Simulation summary

* Heusler MgNi₂In, (110) surface plane, 8.6 Å thick film: MGGAC density of states within about 0.2 eV of the Fermi energy 0.484 states/eV per atom
* YRu₂Ge₂ (No. 139), silicon at the germanium position, 1 in every 10 substituted: HSE06 (remark: doubtful: it includes the strain energy of another functional's geometry) ΔE_sub -0.7 eV
* Zr₃Ru₂NiGa₃ (No. 189): PBEsol enthalpy of formation -0.6 eV/atom
* KLi₂LuSb₂ (No. 164), hafnium at the lutetium position, 1 in every 4 substituted: r2SCAN+rVV10 computed maximum bandgap in the neighbourhood of the Fermi energy 0.392 eV, computed energy separation between the highest filled and lowest empty states 0.000 eV
* PbSnSSe (No. 160), (112̄0) surface plane, 6.3 Å thick film: r2SCAN (remark: doubtful: the cells may differ in a second way, such as a distortion that only some of them made, so their differences needn't come from the stated change) E_vac − E_CBM 3.8 eV
* Cs2CuAuCl6 (I4/mmm), (100) surface, 14.2 Å film: optB88-vdW IP 6.1 eV
* LaCu2Sb2S2O4 (I4/mmm): r2SCAN+D3(BJ) density of states within about 0.4 eV of the Fermi energy 0.347 states/eV per atom
* PtTeCl₂ (No. 11), antimony at the platinum position, 1 in every 8 substituted: r2SCAN-L (remark: doubtful: it includes the strain energy of another functional's geometry) ΔE_sub 0.9 eV
* In₃NSb₂ (No. 119), (100) surface plane, 6.3 Å thick film: r2SCAN (remark: doubtful: the gap is so narrow that the bands may be crossed or inverted) computed minimum direct band gap 0.208 eV
* L10 VRh, zirconium at the vanadium position, 1 in every 16 substituted: r2SCAN unit cell dimension a 2.739 Å, c lattice constant 3.641 Å, average nearest-neighbor distance at the 12-coordinate dopant site 2.791 Å, ΔV_atom/V_atom 1.950 %
* RhSn (No. 194), (112̄0) surface plane, 7.8 Å thick film: MS-B86bl computed E_gap 0.0 eV
* CaPd₆Sn₆ (No. 12), indium at the tin position (site 2 of 3), 1 in every 12 substituted: r2SCAN+SOC (remark: doubtful: it includes the strain energy of another functional's geometry) ΔE_sub -0.3 eV
* ScNi₂Ag (No. 123): PBEsol B0 147 GPa
* Ru₂PtCuAl₂ (No. 65), (100) surface plane, 8.3 Å thick film: HSE06 (remark: doubtful: it includes the strain energy of another functional's geometry) surface energy γ 2.3 J m-2
* palmierite-type Ba₃Nb₂O₈, hafnium at the barium position (4-fold site), 1 in every 6 substituted: EV93 total spin magnetic moment of the cell 2.005 μB, largest atomic spin magnetic moment 1.263 μB
* FeCoPt (I4mm), (110) surface, 9.5 Å film: LDA E_vac − EF 5.3 eV
* Pd₅Ag₃ (No. 65): r2SCAN B0 150 GPa
* LaRh₆Se₈ (No. 148), nitrogen at the selenium position (3-fold site), 1 in every 16 substituted: r2SCAN ΔE_sub 1.7 eV
* AlB2-type ScZn₂, (112̄0) surface plane, 8.6 Å thick film: HSE06 (remark: doubtful: it includes the strain energy of another functional's geometry) surface energy γ 1.6 J m-2
* ScAlTaNbO₈ (No. 8): GW (G0W0 from PBEsol) computed E_gap 5.3 eV
* ordered Ga₃.₅Al₀.₅N₃P (No. 8): HSE06 computed maximum bandgap in the neighbourhood of the Fermi energy 0.748 eV, computed energy separation between the highest filled and lowest empty states 0.748 eV
* HfZr₂S₂Se₄ (No. 8): r2SCAN+D3(BJ) enthalpy of formation -1.7 eV/atom
* Ag2AlBSe4 (I-4): PBEsol C33 85.00 GPa, C44 14.91 GPa, polycrystalline Poisson's ratio ν (Hill average) 0.386, longitudinal sound velocity vl (polycrystalline) 4.149 km/s, polycrystalline shear wave velocity 1.785 km/s, elastic Debye temperature θD 216.7 K
* Ag2Cu5 (I4/mmm), (001) surface, 11.9 Å film: PBEsol surface energy γ 1.1 J m-2
* Ca2VMnO7 (Cm), neutral O vacancy (site 3 of 5), 33-atom cell, from the pure elements: PBEsol formation enthalpy 2.6 eV
* ordered Ga₀.₆Al₀.₄Sb (No. 5), (100) surface plane, 14.5 Å thick film: rev-vdW-DF2 IP 5.0 eV
* ordered PbSn₂S₁.₅Se₁.₅ (No. 156): LAK computed energy separation between the highest filled and lowest empty states 0.159 eV
* ordered HgSe₀.₂Te₀.₈ (No. 82), (100) surface plane, 20.3 Å thick film: PBEsol surface energy γ 0.3 J m-2
* In₂GaP₃ (No. 25), neutral indium antisite on the phosphorus site (site 1 of 4), 24-atom supercell: HSE06 (remark: doubtful: the moment doesn't fit the electron count, so bands are partly filled on this k-mesh) computed maximum bandgap in the neighbourhood of the Fermi energy 0.221 eV, computed energy separation between the highest filled and lowest empty states 0.000 eV, total spin magnetic moment of the cell 1.5 μB, largest atomic spin magnetic moment 0.237 μB
* LaCu₂Bi₂S₂O₄ (No. 12), iodine at the sulfur position, 1 in every 8 substituted: r2SCAN+D3(BJ) unit cell dimension a 5.567 Å, b 5.567 Å, c lattice constant 12.32 Å, average nearest-neighbor distance at the 4-coordinate dopant site 2.919 Å, ΔV_atom/V_atom 2.540 %
* RuNi₅Al₆ (No. 65): HSE06 computed E_gap 0.0 eV
* ordered PtS₀.₅Se₁.₅ (No. 156), bromine at the selenium position (site 1 of 3), 16.7% Br doping: LDA (remark: doubtful: it relaxed to a cell whose proportions differ from the given one's by over 8%) density of states within about 0.4 eV of the Fermi energy 0.363 states/eV per atom